Calculations on InScY2N4 [I4/mmm, tetragonal] (at 6 GPa) with r2SCAN meta-GGA yield a lattice constant a of 4.703 Å, a lattice constant c of 9.439 Å, a density of 6.262 g/cm³, a mean distance to the nearest neighbour of 2.305 Å, a shortest distance from N to its first shell of neighbours of 2.226 Å and a longest distance from N to its first shell of neighbours of 2.493 Å.